Calculations on SrGeF2I2 in R-3m with rev-vdW-DF2 yield a hole effective mass mh* harmonically averaged over directions of 0.669 mₑ.
Calculations on SrMg2P2 (strontium magnesium phosphide) in P-3m1 (in the unit cell of SrMg2As2) with PBE+D3(BJ) yield a hole effective mass mh* harmonically averaged over directions of 0.318 mₑ.
Calculations on ordered InSe0.5S0.5 in P-6m2 with PBE+D3 yield a hole effective mass mh* harmonically averaged over directions of 0.164 mₑ.
With r²SCAN, we obtain for sodium sulfate-V (remark: doubtful) a hole effective mass mh* harmonically averaged over directions of 4.147 mₑ.
With r²SCAN, we obtain for Ba2O3 in I41md (remark: doubtful) a hole effective mass mh* harmonically averaged over directions of 1.753 mₑ.
Calculations on a 2D form of gallium telluride (uniaxially strained in-plane by +6%, normal to a shortest lattice vector) with GGA-PBE yield a hole effective mass mh* harmonically averaged over directions of 1.360 mₑ, a strain-induced change in total energy of 19.91 meV per atom and a 2D uniaxial stress σ (positive in tension) of 2.823 N/m.
With PBE+D3(BJ), we obtain for CaCdF2H2 in Cmmm (remark: doubtful) a hole effective mass mh* harmonically averaged over directions of 2.027 mₑ.
With GGA-PBE, we obtain for C2HfSi in R3m (uniaxial strain ε = +1.5% along [1-100]) a hole effective mass mh* harmonically averaged over directions of 1.079 mₑ, a strain-induced change in total energy of 2.189 meV per atom and a stress along the uniaxial loading direction (positive for tension) of 3.548 GPa.
Calculations on Sn3SiC4 in P-43m (-0.8% biaxial strain in the (001) plane) with PBE+D3 yield a hole effective mass mh* harmonically averaged over directions of 0.509 mₑ, a strain-induced change in total energy of 1.540 meV per atom and an average of the two in-plane principal stresses (tension taken as positive) of -2.118 GPa.
With GGA-PBEsol, we obtain for TiO2 in P42/nmc (at 8 GPa) (remark: doubtful) a hole effective mass mh* harmonically averaged over directions of 1.055 mₑ. As measured, TiO2 (anatase, I41/amd) at ambient pressure has a hole mass of 0.8 m_e.
Calculations on BGa2InN4 in P3m1 (external pressure of 4 GPa) with LAK yield a hole effective mass mh* harmonically averaged over directions of 0.582 mₑ.
Calculations on 3C-silicon carbide (shear strain of +2.4% between the [001] and [110] directions) with GGA-PBEsol yield a hole effective mass mh* harmonically averaged over directions of 0.512 mₑ, a strain-induced change in total energy of 4.536 meV per atom and a shear stress component of 5.851 GPa. Experiment gives unstrained SiC (3C, F-43m) a hole mass of 0.45 m_e.
With r²SCAN, we obtain for CaO12PbSb4 in P-31m (remark: doubtful) a hole effective mass mh* harmonically averaged over directions of 3.158 mₑ.
With PBEsol+D3, we obtain for CsPb2Cl5 (cesium lead chloride) in I4/mcm a hole effective mass mh* harmonically averaged over directions of 1.652 mₑ.
With GGA-PBE, we obtain for ScInO3 (scandium indium oxide) in R3c (ε_biax = +1.5% in the (10-10) plane, all other strains zero) a hole effective mass mh* harmonically averaged over directions of 1.715 mₑ.
Calculations on CaHfTa2O8 (calcium hafnium tantalum oxide) in P2 with GGA-PBEsol yield a hole effective mass mh* harmonically averaged over directions of 2.410 mₑ.